Simulation summary

[SevenNet-0 (machine-learned potential)] La₉In₃O₂ (P3̄m1, trigonal), V_{O}⁰ center, relative to the pure elements, supercell of 28 atoms: defect formation energy = 6.1 eV
[LDA] GaAlNP (Cm, monoclinic), Te_{P} center (site 2 of 3), substitution level 1/9 (remark: doubtful: it includes the strain energy of another functional's geometry): substitution energy = 2.1 eV